With r2SCAN+rVV10, we obtain for C20H28N4NiO14 [P-1, triclinic] a Pugh's ratio B/G of 2.15, a P-wave velocity V_P of 4.82 km s⁻¹, a speed of sound (transverse waves) of 2.58 km s⁻¹, an average speed of sound of 2.88 km s⁻¹, a Debye temp. of 420 K and a lower limit of lattice thermal conductivity of 1.3 W/(m·K).

Calculations on Y2HfAs3 [I4/mmm] with r²SCAN yield a 4d-projected electron count per Y site in the occupied bands of 2.1, a 5d-projected electron count per Hf site in the occupied bands of 2.8, a 4s-projected electron count per As site in the occupied bands of 1.5, a centre of gravity of the occupied As 4s states with respect to the Fermi energy of -11.41 eV, a 4p-projected electron count per As site in the occupied bands of 3.9 and a centre of gravity of the occupied As 4p states with respect to the Fermi energy of -3.37 eV.

Calculations on Y4ZnInAl2 [R-3m] with r²SCAN yield a Drude plasma frequency of 3.28 eV, a square root of the mean-square Fermi velocity of 5.09 ×10⁵ m/s, a ρ_0λ product of 25.6 ×10⁻¹⁶ Ω m², a min. plasma freq. of 3.10 eV, an ω_p,max of 3.37 eV and a product of bulk resistivity and mean free path (ρ_0λ) along the optimal axis of 24.1 ×10⁻¹⁶ Ω m².

With r²SCAN, we obtain for ZrIrB4 [Pbam, orthorhombic] a D(E_F) of 0.32 per eV per atom.

Calculations on SrAuZn2Sn [I4mm] with r²SCAN yield a L* value of 82, a color coordinate a* of -4, a b* of 4 and a C* of 6.

With r²SCAN, we obtain for Nd2MoN4 [Fddd, orthorhombic] a m_h* (∥ a) of 1.6 m_0, a m_h* along c of 1.7 m_0 and a m_h* along b of 1.8 m_0.

With r2SCAN+rVV10 shifted to the HSE06 gap, we obtain for C4H10Cl2CuN2O4 [C2/c] a b-axis refractive index at 589 nm of 1.63, a n(589 nm) at 8° from the a axis of 1.65 and a refractive index (589 nm, nearly ⊥ ab plane) of 1.75.

Calculations on Ca3Sn [P63/m] with r²SCAN yield a main component V_zz of the EFG tensor at Ca of -0.84 ×10²¹ V/m², a η_Q(Ca) of 0.01, a Ca quadrupolar coupling constant C_Q (absolute value) of 0.827 MHz, a highest zero-field quadrupole resonance frequency of the Ca nuclei of 0.177 MHz, a main component V_zz of the EFG tensor at Sn of -1.95 ×10²¹ V/m² and a η_Q(Sn) of 0.00.